| Compound | Space group | System | Theory | Remark | Result |
|---|---|---|---|---|---|
| Cu$_2$HfSSe$_2$(001) surface | C2/m, No. 12 | 19.9 Å slab | DFT-HSE06 | - | calculated band gap 1.45 eV |
| BaPd5Ga2 | Immm | (100) surface, 9.9 Å film | HSEsol | - | work function 3.51 eV |
| Hf$_2$TaCo$_4$Ge$_2$Si$_2$ | Imm2, No. 44 | - | DFT-HSE06 | doubtful: it includes the strain energy of another functional's geometry | energy of mixing from Ta3Co4Ge2Si2 and Hf3Co4Ge2Si2 in the Immm structure -10.99 meV/atom |
| La-Y-Al compound LaY$_4$Al$_2$ | - | (11$\bar{2}$0)-cut slab, approximately 8 Å thick, indexed in the ordered unit cell, with In on the outermost Al sites | mBEEF | - | calculated band gap 0.00 eV |
| La2Rh2Pd | P4/mbm | (100) surface, 7.4 Å film | DFT-r2SCAN | - | mean distance to the nearest neighbour 2.656 Å; distance between the film's outermost nuclei 5.942 Å; shortest distance between two atoms 2.603 Å |
| Pt2PdTe6 | P-31m | - | DFT-PBEsol | - | bulk modulus 64 GPa |
| Ca$_3$GaO (calcium gallium oxide) | Pm$\bar{3}$m, No. 221 | - | r2SCAN-L | - | density of states within about 0.4 eV of the Fermi level 0.548 states/eV per atom |
| Ti$_3$Ag$_3$S$_8$ (titanium silver sulfide) | R$\bar{3}$m, No. 166 | neutral Ti self-interstitial, 28-atom supercell | DFT-HSE06 | doubtful: the cells may differ in a second way, such as a distortion that only some of them made, so their differences needn't come from the stated change | density of states within about 0.4 eV of the Fermi level 0.278 states/eV per atom |